{"compound": "Ca4TaNbN6", "space_group": "C2", "method": "rVV10", "direction-averaged hole mass mh (harmonic mean) [mₑ]": 1.068}
{"compound": "BeHgZn2S4", "space_group": "I-42m", "method": "r2SCAN+D3(BJ)", "direction-averaged hole mass mh (harmonic mean) [mₑ]": 0.536}
{"compound": "CsNa2InCl6", "space_group": "R3", "method": "DFT-LDA", "remark": "doubtful", "direction-averaged hole mass mh (harmonic mean) [mₑ]": 2.205}
{"compound": "K2Na2Mg3ZnP4", "space_group": "Fmm2", "method": "DFT (r2SCAN)", "remark": "doubtful", "direction-averaged hole mass mh (harmonic mean) [mₑ]": 0.741}
{"compound": "ZrP2O6F2", "space_group": "P-3m1", "method": "TPSS", "remark": "doubtful", "direction-averaged hole mass mh (harmonic mean) [mₑ]": 2.230}
{"compound": "YScSbAsO8", "space_group": "I-4m2", "method": "DFT (r2SCAN)", "remark": "doubtful", "direction-averaged hole mass mh (harmonic mean) [mₑ]": 1.775}
{"compound": "AlGe3C3N", "space_group": "Pm", "method": "DFT (r2SCAN)", "direction-averaged hole mass mh (harmonic mean) [mₑ]": 0.451, "largest normal-mode wavenumber at the simulation cell's Brillouin-zone center [1/cm]": 787.2}
{"compound": "Ga4AlP2Sb3", "space_group": "Cm", "method": "HSE12s", "direction-averaged hole mass mh (harmonic mean) [mₑ]": 0.164}
{"compound": "AgCd2AlSe4", "space_group": "I-42m", "method": "vdW-DF-cx", "direction-averaged hole mass mh (harmonic mean) [mₑ]": 0.299}
{"compound": "KNaLiVS4", "space_group": "I-4", "method": "WC", "direction-averaged hole mass mh (harmonic mean) [mₑ]": 1.082}
{"compound": "YIn5O9", "space_group": "Cm", "method": "DFT (r2SCAN)", "direction-averaged hole mass mh (harmonic mean) [mₑ]": 1.309, "largest normal-mode wavenumber at the simulation cell's Brillouin-zone center [1/cm]": 638.0}
{"compound": "CsInTe2", "space_group": "C2", "method": "DFT (r2SCAN)", "direction-averaged hole mass mh (harmonic mean) [mₑ]": 0.626, "Voigt–Reuss–Hill shear modulus [GPa]": 3.46, "VRH-averaged elastic modulus E [GPa]": 9.15, "ν_VRH": 0.323, "polycrystalline longitudinal sound velocity [km/s]": 1.821}